DFT results

crystal, method, result
"orthorhombic ScAlN2(010) [wurtzite (10-10)] deposited on cubic Si(110), lattice match 3", r2SCAN+rVV10 with HSE06 band edges, valence band step from Si to ScAlN2 -2.40 eV; conduction band step from Si to ScAlN2 0.695 eV
P63/mmc YCuO2(11-22) on F-43m InAs(100), r2SCAN+rVV10 with HSE06 band edges, valence band step from InAs to YCuO2 -1.73 eV; conduction band step from InAs to YCuO2 1.91 eV
wurtzite-derived Zn2PN3(100) deposited on monoclinic TaON(100), r2SCAN+rVV10 with HSE06 band edges, valence band step from TaON to Zn2PN3 -0.0435 eV; conduction band step from TaON to Zn2PN3 1.09 eV
orthorhombic LaYO3(100) deposited on C-type Lu2O3(110), r2SCAN+rVV10 with HSE06 band edges, valence band step from Lu2O3 to LaYO3 0.0597 eV; conduction band step from Lu2O3 to LaYO3 0.700 eV